Calculated properties

With r2SCAN+rVV10, we obtain for orthorhombic palladium disulfide a crystal density of 4.95 g/cm³, an energy relative to the most stable decomposition products of -31 meV atom⁻¹ and a cohesive energy Ec of 3.86 eV/atom. Experimentally, PdS2 (Pbca) has a density of 4.75 g/cm³.

With Meep, on r2SCAN+rVV10, we obtain for GaSn₂Bi [R3m] a wire-grid polarizer extinction ratio at 193 nm of 7.5 dB and a wire-grid polarizer transmittance at 193 nm of 27 %.

Calculations on Rh₃CuAl₂ [P-3m1] with DFT-r2SCAN yield a ΔEf of -0.8 eV/atom.

Calculations on CaGe [Cmcm] with optB86b-vdW yield a ΔEf of -0.7 eV/atom.